DFT results

| compound | space group | theory | formation energy [eV/atom] |
|---|---|---|---|
| cubic PtSnTe | P2$_{1}$3 | DFT (r2SCAN) | -0.55 |
| orthorhombic Ba$_{3}$Ge$_{5}$ | Cmcm | DFT (r2SCAN) | -0.64 |